| formula | space group | system | theory | ¹⁴N principal hyperfine coupling constant (smallest in magnitude) [MHz] | principal component of A(¹⁴N) with the second-largest magnitude [MHz] | principal ¹⁴N hyperfine coupling constant of largest magnitude [MHz] | core spin-polarisation contribution to the ¹⁴N Fermi contact term [MHz] |
|---|---|---|---|---|---|---|---|
| beta-Si3N4 | P63/m | Mg on Si's site next to a vacancy of N, charge -2, spin 1/2, on the N site with 3 Si at a mean 1.73 Å, about Cs symmetry, nucleus: N with 2 Si at 1.66 Å and 1 Mg at 2.00 Å, 3.05 Å from the atom with the most spin | DFT-HSE06 | 6.02 | 6.08 | 8.25 | -0.48 |
| wurtzite GaN | P63mc | Ge on N's site, charge +1, spin 1, about C3v symmetry, nucleus: N with 4 Ga at 1.92 to 1.97 Å, 3.24 Å from the atom with the most spin, mean of 6 alike | DFT-HSE06 | 4.09 | 4.10 | 10.8 | -2.15 |
| Si$_2$N$_2$O | Cmc2$_1$ | Cu$_{\mathrm{Si}}$, charge -2, spin 1/2, about C1 symmetry, nucleus: N with 2 Si at 1.65 Å and 1 Cu at 1.96 Å, 1.96 Å from the atom with the most spin | DFT-HSE06 | 18.9 | 19.0 | 28.9 | -2.52 |
| alpha-quartz SiO2 | P3221 | N on O's site next to P on Si's site, charge +1, spin 1/2, about C1 symmetry, nucleus: N with 1 P at 1.62 Å and 1 Si at 1.75 Å, part of the defect and with the most spin | DFT-HSE06 | -12.9 | -13.8 | 106 | -39.2 |
| AlN | - | (C$_{\mathrm{N}}$–H$_{\mathrm{i}}$) defect complex, charge +1, spin 1/2, about Cs symmetry, nucleus: N with 4 Al at 1.85 to 1.92 Å, 3.09 Å from the atom with the most spin, mean of 2 alike | DFT-HSE06 | 0.88 | 0.90 | 8.44 | -2.39 |